Calculations on S substituting for Si at the coincidence interface of tetragonal WSi2(110) with Ta-terminated WC-type TaN(0001) (most stable site, one solute atom per 0.71 nm², matched at 4:9 surface cells, rotated by 0.2°, TaN strained by 3.1% and 2.3%) with r²SCAN (remark: an idealized interface, with no sites tried inside the TaN) yield a shortest S-Ta distance from the solute of 2.45 Å, a shortest S-W distance from the solute of 2.46 Å, a shortest S-Si distance from the solute of 2.59 Å, a Bader charge of the sulfur solute of -1.10 e and a S solute Voronoi volume of 13.7 Å3.